Calculated properties

* Cd5HgS3Se3 [Cm]: PET-OMAD-S (machine-learned potential) shear modulus (Hill average) 15.01 GPa, Young's modulus (Hill average) 41.25 GPa, highest zone-centre vibration of the computed cell 278.9 cm⁻¹, Poisson's ratio (Hill average) 0.374, longitudinal speed of sound in a polycrystal 3.608 km/s, transverse speed of sound in a polycrystal 1.620 km/s
* WAlGe [I4mm]: r2SCAN volume 15.0 Å³/atom
* Co2Cu5 [C2/m]: EAM (force field) lowest optical phonon at the zone centre (negative if imaginary) 107.6 cm⁻¹
* CaLa4Zn5 [P4/mmm], (101) face, 10.8 Å film: r²SCAN+rVV10 surface energy 1.22 J/m2
* BaH4O2Br2 [C2/c], (001) surface, 15.2 Å film: PBEsol surface energy 0.20 J/m2
* CaTl3 [Pm-3m], (111) surface, 5.5 Å film: HSE06 (remark: doubtful: it includes the strain energy of another functional's geometry) surface energy 0.40 J/m2
* Cd3Hg3S5Se [P1], neutral Cd vacancy (site 3 of 3), 36-atom cell, from the pure elements: HSE06 (remark: doubtful: it includes the strain energy of another functional's geometry) defect formation energy 4.73 eV
* Pt2Te3 [R-3m], S substituting for Te (site 1 of 3), 16.7% S: LDA (remark: doubtful: it relaxed to a cell whose proportions differ from the given one's by over 8%) density of states within about 0.4 eV of the Fermi level 0.350 states/eV per atom
* Zn4Cu3Ag [R-3m]: SevenNet-0 (machine-learned potential) volume 14.0 Å³/atom
* U3RuRh2Sn3 [P-6]: LDA density of states within about 0.4 eV of the Fermi level 2.015 states/eV per atom, spin polarisation near the Fermi level 69.97 %, largest spin moment on one atom 1.765 μB
* chalcopyrite MgSiAs2 [I-42d], Bi replacing Mg (Bi_Mg), 1 in 16: PBEsol substitution energy 2.56 eV
* ordered Sc3.5Ga1.5N [Cmmm], neutral Sc vacancy defect (Vac_Sc) (site 1 of 4), 24-atom cell: r²SCAN+SOC density of states within about 0.4 eV of the Fermi level 0.489 states/eV per atom
* ordered Cd0.75Zn0.25O [Cmmm], neutral Cd vacancy defect (Vac_Cd) (site 2 of 2), 32-atom cell: LDA (remark: doubtful) net spin moment of the cell 0.231 μB, largest spin moment on one atom 0.028 μB
* MgAu8Ga2 [C2/m], (100) surface, 14.2 Å film: HSE06 (remark: doubtful: it includes the strain energy of another functional's geometry) surface energy 0.79 J/m2
* V2W [P63/mmc]: MACE-MPA-0 (machine-learned potential) elastic constant C44 70.31 GPa, Poisson's ratio (Hill average) 0.333, longitudinal speed of sound in a polycrystal 5.340 km/s, transverse speed of sound in a polycrystal 2.671 km/s, elastic Debye temperature 368.0 K
* LaGa4Al [Cmcm], (110) face, 8.6 Å film: HSE06 (remark: doubtful: it includes the strain energy of another functional's geometry) surface energy 0.61 J/m2